- trigonal ordered In0.5Ga0.5Se in #156, 2D sheet, 3 layers: HSE06@PBE (remark: doubtful) ionization energy 5.71 eV
- orthorhombic potassium hydrogen sulfide (KHS) in #26, (110) surface plane, 4.1 Å film: rSCAN calculated minimum direct energy gap 3.513 eV
- Hf2N in Pnnm, (010) surface, 13.6 Å film: r²SCAN+D3(BJ)+SOC work function Φ 3.74 eV
- hexagonal Y3RuGa3Ge2 in #189, (10-10) surface plane, 6.0 Å film: MS-PBEl density of states within about 0.2 eV of the Fermi energy 0.612 states/eV per atom
- WMoC in Pca21: PET-MAD-S 1.6 (machine-learned potential) cell volume per atom 12.4 Å³ per atom
- WMo2Se4Te2 in Cm: N12-SX calculated band-gap energy 1.33 eV
- monoclinic AgTeO3 in #11, substitutional bismuth impurity at the tellurium site (6-fold site), 1 in 8: MS0 net magnetic moment of the simulation cell (spin only) 0.999 μB, largest local spin magnetic moment μ_spin 0.372 μB
- tetragonal RbNaO in #129, (100) surface plane, 8.1 Å film: DFT-r2SCAN calculated band-gap energy 0.97 eV
- K2NiF4 in I4/mmm, (001) surface, 13.0 Å film: DFT-PBEsol (remark: not the ground state) magnetic moment 0.29 μB per atom
- hexagonal Mg2RuSn in #194, (11-20) surface plane, 9.1 Å film: MS-B86bl (remark: doubtful: it includes the strain energy of another functional's geometry) surface energy γ 1.12 J m-2
- orthorhombic Ba2CaS3 in #71, (100) surface plane, 8.6 Å film: DFT-HSE06 calculated minimum direct energy gap 3.120 eV
- tetragonal Ta2NbWC4 in #99, (110) surface plane, 4.4 Å film: DFT-r2SCAN density of states within about 0.2 eV of the Fermi energy 0.397 states/eV per atom
- rhombohedral Na5H4F in #166, neutral interstitial hydrogen, 30-atom cell: DFT-r2SCAN maximum change in position of a host atom 0.500 Å
- Hf5SnSb2 in I4/mcm, (101) surface, 10.0 Å film: SevenNet-l3i5 (machine-learned potential) surface energy γ 0.98 J m-2
- trigonal Zr8In2C3N3 in #164, substitutional lead impurity at the zirconium site (next to 6 C), 1 in 24: DFT-PBEsol energy of substitution 7.74 eV
- trigonal BiSb11Te12 in #164, middle pair: MS-B86bl (remark: doubtful: it includes the strain energy of another functional's geometry) pair interaction energy (negative = attractive) -0.001 eV
- trigonal rubidium hexafluorozirconate (Rb2ZrF6) in #164, substitutional chlorine impurity at the fluorine site, 1 in 18: SevenNet-0 (machine-learned potential) energy of substitution 2.12 eV
- hexagonal TaWSe4 in #187, neutral interstitial fluorine atom, 24-atom cell: r²SCAN+rVV10 maximum change in position of a host atom 0.568 Å
- orthorhombic ordered InTe0.75S0.25 in #42: DFT-HSE06 cell volume per atom 31.7 Å³ per atom
- SrZn2Al5 in Immm: DFT-r2SCAN calculated band-gap energy 0.00 eV
- YZrCo2 in P4/mmm: DFT-PBEsol density of states within about 0.4 eV of the Fermi energy 0.835 states/eV per atom, spin polarization near E_F -4.21 %, largest local spin magnetic moment μ_spin 0.512 μB
- Nb2WCrC2 in P4mm: DFT-PBEsol cell volume per atom 12.1 Å³ per atom
- monoclinic ordered Mg0.2Cd0.4Zn0.4S in #8: DFT-HSE06 minimum interatomic distance 2.344 Å
- β-ZnP2 in P21/c, Pd substituting for P (site 1 of 4), 1 in 32: PET-OMat-S (machine-learned potential) energy of substitution 1.43 eV